First-principles data

Task: estimate the r2SCAN result for Cd3Mg2S3Se2 (space group R3m, rhombohedral).
Answer: calculated smallest direct gap 1.445 eV

Q: What does SCAN+rVV10 give for Co6Ge2Sc3U (space group P3m1, trigonal) (+3% biaxial strain in the (0001) plane)?
A: The calculated band gap is 0.00 eV.